DFT-HSE06 predicts that the Si vacancy (V_Si) near the SiO2/4H-SiC(1-100) interface (2.1 Å into the 4H-SiC from interface 2, at a site bonded to 4 C) (remark: one site in one model) has a net spin moment (charge state -3) of 1 μB, a shortest distance across the vacancy, C-C (charge state -3) of 3.24 Å and a largest Hirshfeld spin of one atom, on C (charge state -3) of 0.56 μB.